Within HISS, trigonal yttrium(III) selenide (space group P$\bar{3}$m1, no. 164) is found to have a calculated energy gap of 2.17 eV.

Within MACE-MPA-0 (machine-learned potential), trigonal ZrCo$_{2}$Sb$_{2}$ (space group P$\bar{3}$m1, no. 164) is found to have a lowest zone-center optical phonon frequency (negative if imaginary) of 60.37 1/cm.

SrCu (space group P63/mmc) was studied in WC, where its cell volume per atom equals 29.4 A^3/atom.

Within PBEsol, orthorhombic Cd$_{4}$MgS$_{4}$Te (space group Imm2, no. 44) is found to have an enthalpy of formation of -0.71 eV per atom.

Within r²SCAN+D3(BJ), monoclinic C$_{10}$H$_{9}$NO$_{2}$ (space group P2$_{1}$, no. 4) is found to have an a of 7.297 Å, a c-axis lattice parameter of 13.26 Å, a density of 1.401 g cm⁻³, an average nearest-neighbor distance ⟨d$_{NN}$⟩ of 1.149 Å, a cell angle beta (conventional cell) of 97.99 ° and a min. O–1NN distance of 1.211 Å.

Within rev-vdW-DF2, tetragonal RbLiSe (space group P4/nmm, no. 129) (-2.4% [100] uniaxial strain) is found to have a calculated minimum direct band gap of 2.219 eV.

tetragonal ScCr$_{2}$Ge$_{2}$ (space group I4/mmm, no. 139) (-1.5% biaxial strain in (001), no Poisson relaxation) was studied in HSE06, where its magnetic moment equals 0.00 μ_B/atom.

orthorhombic In$_{5}$P$_{3}$Sb$_{2}$ (space group Imm2, no. 44) (biaxial ε$_{∥}$ = +3%, (001) plane) was studied in r2SCAN, where its energy relative to the unstrained structure equals 11.82 meV/atom and its mean in-plane stress σ$_{∥}$ (positive = tensile) equals 2.112 GPa.